DFT results

formula & case & functional & remark & initial-state Zn 1s core-level binding energy shift relative to the Zn average in the defect-free film [eV] & initial-state chemical shift of the Zn 1s XPS binding energy from the same atom's defect-free value [eV] \\
\hline
low-density non-crystalline InGaZnO4 (mass density 5.53 g/cm³) & Zn atom (bonded to 4 O; 2.82 Å from the defect) at interstitial H (charge +1; as a hydroxyl; nearest metals In at 2.6 Å, In at 2.7 Å, Zn at 2.8 Å, Zn at 3.0 Å and In at 3.1 Å) & r2SCAN & not checked against measurements; a learned potential made the glass; without the cell's charged background, about 0.2 eV higher per unit of positive charge; with the core hole its sign may differ & -0.08 & 0.05 \\